crystal; case; functional; remark; result
BMe3 adsorbed on hydroxylated monoclinic HfO2(-111), with 2.3 terminal OH and 2.3 bridging OH per nm²; coverage 0.76 per nm², intact; r²SCAN+rVV10; -; "adsorbate charge state from Bader charge analysis (net charge, electron gain negative) -0.02 e; adsorption-induced vacuum level shift 0.44 eV"
SiClCH3 on Cu(111); -; rev-vdW-DF2; -; "sum of net atomic Bader charges over the adsorbate 0.15 e; adsorption-induced work function change at a coverage of one adsorbate per 0.9 nm² -0.26 eV; largest harmonic frequency of the adsorbed species 3020 cm-1"
CF3CO adsorbed on Ir(211); -; rev-vdW-DF2; -; "sum of net atomic Bader charges over the adsorbate -0.44 e; adsorption-induced work function change at a coverage of one adsorbate per 1.09 nm² 0.34 eV; largest harmonic frequency of the adsorbed species 1331 cm-1"
CH2C(O)CHCO on Ru(10-11); -; rev-vdW-DF2; -; "sum of net atomic Bader charges over the adsorbate -1.29 e; adsorption-induced work function change at a coverage of one adsorbate per 0.93 nm² -0.48 eV; largest harmonic frequency of the adsorbed species 3084 cm-1"
Al(acac)(CH3)/Mo(111) adsorption complex; acac: acetylacetonate; rev-vdW-DF2; -; "sum of net atomic Bader charges over the adsorbate -0.79 e; adsorption-induced work function change at a coverage of one adsorbate per 1.2 nm² -0.51 eV; largest harmonic frequency of the adsorbed species 3026 cm-1"
TaCl5 adsorbed on Si(100)-(2×1) with one NH2 and one H per dimer, all NH2 on the same side of the row; coverage 0.85 per nm², intact; r²SCAN+rVV10; -; "adsorbate charge state from Bader charge analysis (net charge, electron gain negative) -0.17 e; adsorption-induced vacuum level shift 0.88 eV"
Hf(NMe2)4 adsorbed on a free monolayer of MoS2; coverage 0.72 per nm², intact; r²SCAN+rVV10; -; "adsorbate charge state from Bader charge analysis (net charge, electron gain negative) 0.11 e; adsorption-induced vacuum level shift -0.33 eV"
CH2NH2 adsorbed on Al-terminated θ-CuAl2(001); -; rev-vdW-DF2; -; "sum of net atomic Bader charges over the adsorbate -0.82 e; adsorption-induced work function change at a coverage of one adsorbate per 1.46 nm² -0.43 eV; largest harmonic frequency of the adsorbed species 3356 cm-1"
atomic O adsorbed on Si-terminated NbSi2(10-12); -; rev-vdW-DF2; the surface itself rearranges; "sum of net atomic Bader charges over the adsorbate -1.41 e; adsorption-induced work function change at a coverage of one adsorbate per 1.53 nm² -0.05 eV; largest harmonic frequency of the adsorbed species 543 cm-1"
C2H4 adsorbed on bare Pt(111); coverage 0.94 per nm², intact; r²SCAN+rVV10; -; "adsorbate charge state from Bader charge analysis (net charge, electron gain negative) 0.05 e; adsorbate-induced work function change -0.54 eV"
Rh(cod)Cp adsorbed on Rh(111) precovered with 5.7 NH per nm²; 1.57 nm² cell, cod: 1,5-cyclooctadiene; rev-vdW-DF2; -; "sum of net atomic Bader charges over the adsorbate -0.02 e; change in work function due to adsorption -0.02 eV; largest harmonic frequency of the adsorbed species 3153 cm-1"
Bi(NMe2)3 adsorbed on hydroxylated α-Al2O3(0001), with 15.3 bridging OH per nm²; coverage 0.73 per nm², intact; r²SCAN+rVV10; -; "adsorbate charge state from Bader charge analysis (net charge, electron gain negative) 0.09 e; adsorption-induced vacuum level shift 0.15 eV"
[AlMe2Cl]2 adsorbed on α-cristobalite SiO2(101) with 4.9 single silanols per nm²; coverage 0.61 per nm², intact; r²SCAN+rVV10; partly dissociated, with a bond stretched by over 18%; "adsorbate charge state from Bader charge analysis (net charge, electron gain negative) 0.11 e; adsorption-induced vacuum level shift 0.18 eV"
CH2 adsorbed on Mo/Si-terminated tetragonal MoSi2(110); -; rev-vdW-DF2; -; "sum of net atomic Bader charges over the adsorbate -1.35 e; adsorption-induced work function change at a coverage of one adsorbate per 1.25 nm² -0.16 eV; largest harmonic frequency of the adsorbed species 2987 cm-1"
CH3NHCH2 adsorbed on Co(0001); -; rev-vdW-DF2; -; "sum of net atomic Bader charges over the adsorbate -0.19 e; adsorption-induced work function change at a coverage of one adsorbate per 0.85 nm² -1.25 eV; largest harmonic frequency of the adsorbed species 3353 cm-1"
SiMe3Cl adsorbed on fluorinated β-Ga2O3(010), with 2.9 terminal F and 8.7 bridging F per nm²; coverage 0.73 per nm², intact; r²SCAN+rVV10; "the surface is metastable, as it has a lower form; at best metastable, as a reacted form is lower in r2SCAN+rVV10"; "adsorbate charge state from Bader charge analysis (net charge, electron gain negative) 0.18 e; adsorption-induced vacuum level shift -1.05 eV"